First-principles data

With DFT-r2SCAN, we obtain for In-site-doped InAs (F-43m) with 5.6×10²⁰ Mn atoms per cm³ (3.12% of that sublattice) (periodic impurity array (q = 0), undoped r2SCAN+rVV10 latt. params., w/o SOC) (remark: the same calculation in HSE06 missed its lab check) a doping-induced increase in optical bandgap of 0.178 eV, a free-hole optical mass m<sub>opt</sub> of 0.509 mₑ and a Drude plasma frequency of 1.23 eV. With LAK on r²SCAN geometries, we obtain for Ga-site-doped GaSb (F-43m) with 5.5×10²⁰ Si atoms per cm³ (3.12% of that sublattice) (periodic impurity array (q = 0), undoped r2SCAN+rVV10 latt. params., w/o SOC) (remark: the same calculation in HSE06 missed its lab check; the sampled k-points may miss some valleys) a blue shift of the absorption edge of the undoped host at the same electron concentration in jellium of 0.494 eV, an electron optical effective mass (undoped host, same electron concentration, jellium background) of 0.178 mₑ and an unscreened Drude plasma energy with the dopants replaced by jellium at the same free-electron density of 2.06 eV. Calculations on InSb (F-43m) with Si on 6.25% of the Sb sites (9.0×10²⁰ cm⁻³) (periodic array of neutral dopants, at the undoped r2SCAN+rVV10 lattice, no spin-orbit coupling) with HSE06 on r²SCAN geometries (remark: this method missed its lab check) yield a doping-induced increase in optical bandgap of 0.579 eV, a free-hole optical mass m<sub>opt</sub> of 0.392 mₑ and a Drude plasma frequency of 1.78 eV. With LAK on r²SCAN geometries, we obtain for Zn<sub>2</sub>SnO<sub>4</sub> (P<sub>4122</sub>) doped to 3.1×10²¹ cm⁻³ with Al on the Zn sublattice (12.5% of sites) (uncharged dopants in a regular array, each next to 6 oxygen atoms, r2SCAN lattice as before doping, SOC ignored) (remark: the same calculation in HSE06 missed its lab check) a Moss–Burstein shift from rigid-band filling of the pure host to the same electron concentration of 1.902 eV, an optical mass for the same number of electrons added to the frozen bands of the undoped host of 0.575 mₑ and an unscreened plasma frequency ħω_p (rigid-band model of the undoped host, same electron density) of 2.72 eV. Calculations on GaAlAs2 (P-4m2) with Be on 3.12% of the Al sites (3.4×10²⁰ cm⁻³) (ordered alloy, periodic array of neutral dopants, at the undoped r2SCAN lattice, no spin-orbit coupling) with LAK on r²SCAN geometries (remark: the same calculation in HSE06 missed its lab check) yield a doping-induced increase in optical bandgap of 0.127 eV, a free-hole optical mass m<sub>opt</sub> of 0.488 mₑ and a Drude plasma frequency of 0.983 eV. With LAK on r²SCAN geometries, we obtain for GaAlAs<sub>2</sub> (space group P-4m2) in which Te replaces 1.56% of the As atoms (3.4×10²⁰ cm⁻³) (ordered alloy, neutral dopants in a periodic supercell, undoped r2SCAN lattice parameters, without SOC) (remark: the same calculation in HSE06 missed its lab check) a Moss–Burstein shift from rigid-band filling of the pure host to the same electron concentration of 0.184 eV, an optical mass for the same number of electrons added to the frozen bands of the undoped host of 0.311 mₑ and an unscreened plasma frequency ħω_p (rigid-band model of the undoped host, same electron density) of 1.23 eV. Calculations on GaSb (F-43m) with Cd on 1.56% of the Ga sites (2.7×10²⁰ cm⁻³) (periodic array of neutral dopants, at the undoped r2SCAN+rVV10 lattice, no spin-orbit coupling) with TASK on r²SCAN geometries (remark: the same calculation in HSE06 missed its lab check) yield a doping-induced increase in optical bandgap of 0.278 eV, a free-hole optical mass m<sub>opt</sub> of 0.302 mₑ and a Drude plasma frequency of 1.12 eV. Calculations on Hg-doped GaAs (F-43m, 6.25% of Ga sites substituted, 1.4×10²¹ cm⁻³) (regularly spaced neutral dopants, constrained to the pristine r2SCAN cell, no SO coupling) with LAK on r²SCAN geometries (remark: the same calculation in HSE06 missed its lab check) yield a Burstein–Moss shift ΔE<sub>BM</sub> (undoped host, rigid bands, same hole concentration) of 0.627 eV, a rigid-band m*<sub>opt</sub> of the dopant-free host at matched hole concentration of 0.453 mₑ and a bare plasma energy for the same number of holes in the rigid bands of the undoped host of 2.05 eV. Calculations on GaSb (F-43m) with Be on 6.25% of the Ga sites (1.1×10²¹ cm⁻³) (periodic array of neutral dopants, at the undoped r2SCAN+rVV10 lattice, no spin-orbit coupling) with LAK on r²SCAN geometries (remark: the same calculation in HSE06 missed its lab check) yield a doping-induced increase in optical bandgap of 0.761 eV, a free-hole optical mass m<sub>opt</sub> of 0.358 mₑ and a Drude plasma frequency of 2.06 eV. Calculations on Na-doped ZnSe (F-43m, 6.25% of Zn sites substituted, 1.4×10²¹ cm⁻³) (regularly spaced neutral dopants, constrained to the pristine r2SCAN cell, no SO coupling) with TASK on r²SCAN geometries (remark: the same calculation in HSE06 missed its lab check) yield a doping-induced increase in optical bandgap of 0.506 eV, a free-hole optical mass m<sub>opt</sub> of 0.877 mₑ and a Drude plasma frequency of 1.47 eV. Calculations on the Fd-3m germanium host with cadmium impurities at 3.12% occupancy of the Ge site (1.4×10²¹ cm⁻³) (periodic charge-neutral doping, pristine r2SCAN lattice constants, SOC not included, using the L-valley conduction band edge) with DFT-r2SCAN (remark: the same calculation in HSE06 missed its lab check) yield a blue shift of the absorption edge of the undoped host at the same hole concentration in jellium of 1.296 eV, a Drude effective mass of the pure host with as many valence-band holes on a homogeneous negative background of 0.363 mₑ and an unscreened plasma energy E<sub>p</sub> of the host crystal with the same hole density compensated by jellium instead of dopant ions of 3.22 eV. With LAK on r²SCAN geometries, we obtain for In-site-doped InSb (F-43m) with 4.5×10²⁰ Ge atoms per cm³ (3.12% of that sublattice) (periodic impurity array (q = 0), undoped r2SCAN+rVV10 latt. params., w/o SOC) (remark: the same calculation in HSE06 missed its lab check; the sampled k-points may miss some valleys) a blue shift of the absorption edge of the undoped host at the same electron concentration in jellium of 0.930 eV, an electron optical effective mass (undoped host, same electron concentration, jellium background) of 0.185 mₑ and an unscreened Drude plasma energy with the dopants replaced by jellium at the same free-electron density of 1.83 eV.